{"formula": "hydroxylated (001) face of monoclinic-phase HfO2 bearing 7.6 bridging OH groups per square nanometer", "case": "surface Hf atom (bonded to 6 O, and to F of the adsorbate; 1.2 Å below the adsorbate-free surface's top heavy atom) beside intact adsorbed hexafluoroacetylacetone (enol), coverage 0.95 per nm²", "xc": "r2SCAN ΔSCF on r2SCAN+rVV10 geometries", "remark": "its lab check passed, but had no case like this; at best metastable, as a reacted form is lower; less sure for a transition metal in a compound", "Hf 4f7/2 binding energy shift relative to the substrate peak [eV]": 0.52, "Hf 4f7/2 CLS in the initial-state approximation, relative to the substrate peak [eV]": 0.34, "core-hole screening contribution to the Hf 4f7/2 BE shift relative to the substrate signal [eV]": 0.18}